DFT results

[HISS] monoclinic HfO2 (P21/c, no. 14), carbon at an interstitial site (C_i), total spin moment of 0 μB in the +2 charge state and 1 μB in the +1 charge state (remark: such values missed their lab check): vertical emission energy if radiative (electron capture at charge +2) = 0.97 eV, vertical photoionization energy (electron release from charge +1) = 4.23 eV